Formula; Space group; Case; Functional; Result
thortveitite-type V2Mn2O7; -; under uniaxial strain of -1.5% in the [100] direction; r²SCAN; "maximum first-shell bond length around manganese 2.171 angstrom; average lateral strain 0.499 %"
1T-HfS2; -; sheared by +2.25% between the [1-100] and [11-20] axes; GW (G₀W₀@PBE); computed Eg^dir 2.812 eV
BiGaSe2Te; R3m; -; optB88-vdW; computed Eg^dir 0.768 eV
Sr3CdFe2O6; C2/m; +1.6% biaxial strain in the (100) plane, other dimensions held; GGA-PBE; "average nearest-neighbor distance 2.153 angstrom; shortest Sr nearest-neighbour distance 2.674 angstrom; maximum first-shell bond length around strontium 2.793 angstrom"
NbTaAsP; No. 44; +0.8% equibiaxial strain in (001); GGA-PBE; "D(E) averaged from about 0.2 eV below to about 0.2 eV above EF 0.179 states/eV per atom; ΔE vs. the undeformed cell 2.130 meV per atom; ⟨σ∥⟩ (tension positive) 2.684 GPa"
Al3GaN2As2; No. 160; -; GGA-PBEsol; volume per atom 16 Å3/atom
SnTiN2; R-3m; at 10 GPa; PET-OMAD-S (machine-learned potential); volume per atom 11 Å3/atom
CsLiMoO4; I-4; -; GGA-PBE; volume per atom 21 Å3/atom